DD-PBE0 run on an O vacancy in amorphous In-Si oxide (In:Si = 5:1) (remark: a learned potential made the glass; leaves out levels buried in the valence band; some of its traps are shallow in r2SCAN, and may ionise in a larger cell) finished: inter-site standard deviation of the occupied defect-state Kohn-Sham eigenvalue, charge 0 = 0.52 eV
DD-PBE0 run on H interstitial in amorphous In-Sn-O (In:Sn = 1:1) (remark: a learned potential made the glass; not checked against measurements; leaves out levels buried in the valence band; some of its traps are shallow in r2SCAN, and may ionise in a larger cell) finished: SD of the filled KS defect eigenvalue over sites, q = -1, OH plus trapped electron pair = 0.33 eV